ZrSnO₄ (space group P4̄m2, No. 115), 1/1 SL by QSGW -> computed band gap 4.26 eV